Simulation summary

fluorosilicate glass (SiOF) with 7 atomic percent fluorine (model composition Si₃₆F₈O₆₈), one NO molecule, at one cell's bottleneck, centred 2.49 Å from the nearest atom of the undisturbed glass, closest contact N to F 2.58 Å
functional: r2SCAN+rVV10
remark: the glass is a bond-switching model; the search can miss sites where the gas takes an electron or reacts
length of the diffusive jump over the energy barrier: 2.6 angstrom
maximum net displacement of a glass atom in the jump over the barrier: 0.3 angstrom
migration energy E_m for that individual jump from its shallower side, computed with coarser settings: 0.04 eV
migration energy E_m for that individual jump from its deeper side, computed with coarser settings: 0.24 eV

gas-phase dissociative ionization e⁻ + AlCl2(Me-amd) → AlCl(Me-amd)⁺ + Cl + 2 e⁻, Me-amd: N,N'-dimethylacetamidinato
functional: r2SCAN-D4//ωB97X-D3(BJ)
remark: not checked against measurements
reaction threshold energy from thermochemistry at 0 K: 10.91 eV